{"formula": "gas-phase dissociation ZnMe(SiMe3) → ZnMe + SiMe3", "xc": "PBE0-D3(BJ)//ωB97X-D3(BJ)", "remark": "not checked against measurements", "bond dissociation energy (BDE) at 0 K [eV]": 2.78}
{"formula": "monoclinic gallium sesquioxide", "case": "W substituting for Ga (WGa), ground-state configuration in each charge state", "xc": "DD-r2SCAN", "remark": "the supercell may bias an open shell's anisotropy; not checked against measurements", "dE_f/dε_∥ ((001) biaxial strain, tension positive, charge state +1, E_F = E_VBM) [meV/%]": -99, "∂E_form/∂ε for [100] uniaxial loading with free lateral relaxation, tensile strain positive, charge +1, Fermi energy at the VBM [meV/%]": -7}
{"formula": "neutral Co atom interacting with a neutral W atom in vacuum", "case": "zero of energy at infinitely separated atoms, lowest electronic state obtained", "xc": "scalar-relativistic r2SCAN", "remark": "not checked against measurements; r2SCAN's free Co atom has a configuration that isn't the lowest in CCSD(T); lacks spin-orbit coupling, which matters here", "potential energy of interaction with the atoms 1 Å apart [eV]": 128.5, "potential energy of interaction with the atoms 1.1 Å apart [eV]": 74.87, "potential energy of interaction with the atoms 1.2 Å apart [eV]": 42.79, "potential energy of interaction with the atoms 1.3 Å apart [eV]": 23.63, "potential energy of interaction with the atoms 1.4 Å apart [eV]": 12.35, "potential energy of interaction with the atoms 1.5 Å apart [eV]": 5.826}
{"formula": "Si(100)-(2×1), with one OH and one H on each dimer, and every OH on the same side of the row", "case": "recoil ejection of H from the surface, outermost H atom with 1 H-O bond to the surface, 5.482 eV recoil along the outward surface normal, 1.18 nm² cell, 0 K, single trajectory", "xc": "r2SCAN molecular dynamics", "peak restoring force on H [eV/Å]": 5.36, "upward displacement of the H atom at maximum force [Å]": 0.62, "emission angle with respect to the normal at the moment the hydrogen escapes the surface [deg]": 60, "kinetic energy of the outgoing hydrogen atom transverse to the surface normal as it comes free [eV]": 0.53, "slab kinetic energy as the H atom clears the surface [eV]": 0.28, "max. displacement in the slab as the H gets clear [Å]": 0.24}